Simulation summary

When Li at the Ag position in rhombohedral AgCu3O2 (R-3m, #166) (1 in 4) is calculated with MACE-MPA-0+D3(BJ) (machine-learned potential), the substitution energy is -2.6 eV.

When Si at the Al position (site 4 of 4) in orthorhombic TiTaAl4 (Amm2, #38) (1 in 24) is calculated with MACE-MPA-0 (machine-learned potential), the substitution energy is 0.0 eV.